Calculated properties

CaLa$_2$In (P4/mmm, no. 123) was studied in WC, where its density of states within about 0.4 eV of the Fermi level equals 1.164 states/eV per atom.

Within r²SCAN, Re on the Au site in NbAu$_2$ (P6/mmm, no. 191) (16.7% Re doping) is found to have a density of states within about 0.4 eV of the Fermi level of 0.752 states/eV per atom.

A neutral native Ru interstitial in TaRu$_3$B (Pm$\bar{3}$m, no. 221) (calculated in a cell of 40 atoms) was studied in SG4, where its density of states within about 0.4 eV of the Fermi level equals 0.426 states/eV per atom.

In on the Ag site in Mg$_3$La$_4$Ag (P4/mmm, no. 123) (1/4 substitution) was studied in HSE06, where its density of states within about 0.4 eV of the Fermi level equals 0.859 states/eV per atom.

Within r²SCAN, neutral antisite Al on the Pd sublattice (12-fold site) in Pd$_3$Al (P4/mbm, no. 127) (calculated in a cell of 32 atoms) is found to have a density of states within about 0.4 eV of the Fermi level of 0.377 states/eV per atom.

MgMo2O5 (Cmcm) was studied in r²SCAN (remark: doubtful: the cell's symmetry or starting geometry may have kept it from a lower structure), where its density of states within about 0.4 eV of the Fermi level equals 0.459 states/eV per atom.

Within vdW-DF-cx, MnP-type ZrTe is found to have a density of states within about 0.4 eV of the Fermi level of 0.484 states/eV per atom.

Within r²SCAN, IrW$_3$O$_8$ (Immm, no. 71) is found to have a density of states within about 0.4 eV of the Fermi level of 0.467 states/eV per atom.

Hf$_2$CuZn$_6$ (P$\bar{3}$m1, no. 164) was studied in HSE06, where its density of states within about 0.4 eV of the Fermi level equals 0.496 states/eV per atom.

Within TASK, NbIr (P4/mmm, no. 123) is found to have a density of states within about 0.4 eV of the Fermi level of 0.748 states/eV per atom.

Cd on the In site (site 1 of 3) in In$_3$NAsSb (Imm2, no. 44) (1/15 substitution) was studied in r²SCAN, where its density of states within about 0.4 eV of the Fermi level equals 0.134 states/eV per atom.

Si on the Ge site (site 2 of 3) in LaYRh$_2$Ge$_4$ (C2/m, no. 12) (1/16 substitution) was studied in r²SCAN, where its density of states within about 0.4 eV of the Fermi level equals 0.399 states/eV per atom.